Simulation summary

Li2Pb3NpS6 [C2/m, No. 12] / r2SCAN meta-GGA / effective hole mass along a direction tilted 2° from the c axis 0.59 m_0 / m_h* (2° from a*) 1.6 m_0 / hole effective mass along [010] 1.8 m_0
AcIBrF [R3m] / r2SCAN+rVV10 / ab-plane hole mass 1.3 m_0 / hole effective mass along [001] 16 m_0
Ba3Rh2WO9 [P63/mmc] / r2SCAN meta-GGA / ab-plane hole mass 4.2 m_0 / hole effective mass along [001] 2.4 m_0
Ca3TcO6 [R-3] / r2SCAN meta-GGA / ab-plane hole mass 6.3 m_0 / hole effective mass along [001] 6.9 m_0
CsV2O4(IO3)3 [Ima2, No. 46] / r2SCAN meta-GGA / hole effective mass along [001] 0.54 m_0 / a-axis hole effective mass 7.0 m_0 / hole effective mass along [010] 14 m_0
NbMo2O6 [P42nm] / r2SCAN+U / ab-plane hole mass 1.8 m_0
Sr2Sb2O2S3 [C2/m, No. 12] / r2SCAN meta-GGA / m_h* (14° from a*) 0.28 m_0 / hole effective mass along [010] 0.69 m_0 / effective hole mass along a direction tilted 14° from the c axis 2.8 m_0
disodium hexatitanate (Na2Ti6O13) [C2/m, No. 12] / r2SCAN meta-GGA / hole effective mass along [010] 8.9 m_0 / effective mass of holes at an angle of 26° to [10−1] 9.3 m_0 / effective mass of holes at an angle of 2° to [101] 23 m_0
hafnyl sulfate (HfO(SO4)) [C2/c, No. 15] / r2SCAN meta-GGA / m_h* along [10−1] 1.5 m_0
La2CoInO6 [P21/c, No. 14] / r2SCAN+U / hole effective mass along [010] 4.1 m_0 / a-axis hole effective mass 4.4 m_0 / hole effective mass m_h* normal to the (001) plane 8.9 m_0
Na2PuSbSe4 [P2/m] / r2SCAN+rVV10 / hole effective mass along [010] 9.4 m_0 / m* of holes at 5° from the a-axis 12 m_0
CoPO3F·3H2O [P-1, No. 2] / r2SCAN+U+rVV10 / effective mass of holes at an angle of 9° to [1−10] 4.7 m_0 / effective mass of holes at an angle of 19° to [110] 7.0 m_0
KSrTiF6 [Imma, No. 74] / r2SCAN+U / a-axis hole effective mass 43 m_0
Hf2ZrPd4Sb4 [I-42m, No. 121] / r2SCAN meta-GGA / ab-plane hole mass 0.57 m_0 / hole effective mass along [001] 0.68 m_0
C20H22Br2N2O2 [P-1, No. 2] / r2SCAN+rVV10 / effective mass of holes at an angle of 13° to [111] 6.0 m_0 / effective mass of holes at an angle of 16° to [1−10] 12 m_0 / effective mass of holes at an angle of 11° to [11−1] 20 m_0
Li5MnH8 [Cmmm, No. 65] / r2SCAN meta-GGA / hole effective mass along [010] 15 m_0 / a-axis hole effective mass 29 m_0 / hole effective mass along [001] 42 m_0
KTmCl4 [C2/c] / r2SCAN+rVV10 / a-axis hole effective mass 1.1 m_0
NbVO4 [I41md, No. 109] / r2SCAN+U / ab-plane hole mass 4.2 m_0 / hole effective mass along [001] 11 m_0
Cs3Mg2Br5Cl2 [I4/mmm, No. 139] / r2SCAN+rVV10 / ab-plane hole mass 3.0 m_0
Ca3Rh(CN)3 [P63/m] / r2SCAN meta-GGA / ab-plane hole mass 2.8 m_0 / hole effective mass along [001] 4.2 m_0
trirutile manganese(II) antimonate / r2SCAN+U / ab-plane hole mass 6.8 m_0 / hole effective mass along [001] 18 m_0
U2Sn2S7 [Imm2, No. 44] / r2SCAN meta-GGA / hole effective mass along [001] 0.81 m_0 / hole effective mass along [010] 1.4 m_0 / a-axis hole effective mass 3.0 m_0
Cs4HBr2Cl [P2/m] / r2SCAN+rVV10 / hole effective mass along [010] 5.8 m_0 / m_h* along [10−1] 16 m_0 / m_h* along [101] 33 m_0
CsSrYBr6 [P-31c, No. 163] / r2SCAN+rVV10 / ab-plane hole mass 13 m_0 / hole effective mass along [001] 5.7 m_0